Task: estimate the DFT-PBE result for Y2ScAlN4 [I4/mmm].
Answer: enthalpy of formation -1.37 eV per atom

Q: What does MACE-MPA-0 (machine-learned potential) give for orthorhombic InAl2N3 [Cmc21]?
A: The enthalpy of formation is -0.92 eV per atom.

Task: estimate the PET-OMat-S (machine-learned potential) result for monoclinic Ru5Rh [C2/m].
Answer: enthalpy of formation 0.09 eV per atom

Task: estimate the DFT-PBE result for tetragonal Mn2AgAl [P4/mmm] (remark: not the ground state).
Answer: enthalpy of formation 0.08 eV per atom

Task: estimate the TPSS result for trigonal Sn3Si5GeC9 [P31m] (remark: doubtful: it includes the strain energy of another functional's geometry).
Answer: enthalpy of formation 0.20 eV per atom

Task: estimate the DFT (r2SCAN) result for orthorhombic MgZn4S3O2 [Imm2].
Answer: enthalpy of formation -1.35 eV per atom

Q: What does DFT (r2SCAN) give for a two-dimensional (2D) nanosheet of orthorhombic CoCrS2Br2 [Pmm2] (1-layer slab) (remark: doubtful: it includes the strain energy of another functional's geometry)?
A: The enthalpy of formation is -0.81 eV per atom.

When ZrN (Fm-3m) is measured, the formation enthalpy is -87 kcal/mol (298 K).
Task: estimate the DFT-PBE result for B1 ZrN (remark: doubtful: it includes the strain energy of another functional's geometry).
Answer: enthalpy of formation -1.77 eV per atom

Q: What does DFT-PBEsol give for monoclinic Na3LiScNbN4 [Pm]?
A: The enthalpy of formation is -0.73 eV per atom.

Experimentally, Nb2C (Mo2C type, hexagonal, P63/mmc) has a formation enthalpy of -190 kJ/mol, or -0.6564 eV/atom (298 K).
Task: estimate the DFT-PBEsol result for trigonal Nb2C [P-3m1].
Answer: enthalpy of formation -0.55 eV per atom

Task: estimate the MACE-MPA-0 (machine-learned potential) result for triclinic Zn4SnGeSi2N8 [P1].
Answer: enthalpy of formation -0.47 eV per atom

Task: estimate the SevenNet-0 (machine-learned potential) result for monoclinic Fe3Co4Ni5 [Pm].
Answer: enthalpy of formation -0.02 eV per atom

Q: What does DFT-PBE give for Cd2SeTe [P3m1] (remark: doubtful: it includes the strain energy of another functional's geometry)?
A: The enthalpy of formation is -0.52 eV per atom.

Q: What does RPBE give for PbSn2Se3 [P-3m1] (remark: doubtful: it includes the strain energy of another functional's geometry)?
A: The enthalpy of formation is -0.39 eV per atom.

Task: estimate the MACE-MPA-0 (machine-learned potential) result for orthorhombic Zr2Pt2SiGe3 [Pmm2].
Answer: enthalpy of formation -0.63 eV per atom

Q: What does DFT (LDA) give for monoclinic In2Ga2AlAs5 [Cm]?
A: The enthalpy of formation is -0.29 eV per atom.

Q: What does PET-OMAD-S+D3(BJ) (machine-learned potential) give for triclinic Zn6Ga2AlBN8 [P1]?
A: The enthalpy of formation is -0.28 eV per atom.

Q: What does DFT-PBE give for Ba6SiGeO10 [I-42m]?
A: The enthalpy of formation is -2.67 eV per atom.

Q: What does SevenNet-0+D3(BJ) (machine-learned potential) give for tetragonal Ca3BN3 [P4/mmm]?
A: The enthalpy of formation is -1.26 eV per atom.

Q: What does MACE-MPA-0 (machine-learned potential) give for monoclinic ZrHf3O8 [C2/m]?
A: The enthalpy of formation is -3.65 eV per atom.

Task: estimate the DFT-PBE result for TiSiCSn [P3m1].
Answer: enthalpy of formation 0.65 eV per atom

Q: What does DFT (r2SCAN) give for triclinic Ga4Al2As5P [P1]?
A: The enthalpy of formation is -0.51 eV per atom.

Q: What does rev-vdW-DF2 give for hexagonal TiMo3S8 [P-6m2]?
A: The enthalpy of formation is -1.10 eV per atom.

Task: estimate the DFT (LDA) result for monoclinic GaAlO3 [Cm] (remark: doubtful: it includes the strain energy of another functional's geometry).
Answer: enthalpy of formation -2.73 eV per atom